Task: estimate the r2SCAN meta-GGA result for CuIn2S4 (copper indium sulfide) (space group Imma).
Answer: E_above_hull 80 meV/atom, crystal binding energy relative to isolated atoms 3.49 eV per atom and density ρ 4.67 g/cm^3

Q: What does r2SCAN meta-GGA give for the La-Ni-Rh compound La3Ni8Rh (space group R-3m)?
A: The plasma energy is 2.30 eV, the root-mean-square Fermi velocity is 2.35 ×10⁵ m/s, the product of resistivity and mean free path is 23.6 ×10⁻¹⁶ Ω m², the smallest principal plasma frequency is 1.98 eV, the ω_p,max is 2.44 eV and the ρ × λ (best axis) is 21.7 ×10⁻¹⁶ Ω m².